{"compound": "MoO2Cl2* dissociation to MoO2Cl* + Cl* on O/Mo(321) with 10.8 O atoms/nm²", "system": "1.11 nm² cell", "method": "rev-vdW-DF2", "remark": "the layer rearranges into a higher form than its reference, and a lower one may exist; further bonds break past the saddle", "Mo-Cl bond length in the transition state (breaking bond) [angstrom]": 2.53, "absolute value of the transition-state imaginary frequency, frozen slab [cm-1]": 40, "q_Bader(ads) at the TS [e]": -2.07, "ZPVE correction to the forward barrier height [eV]": -0.02}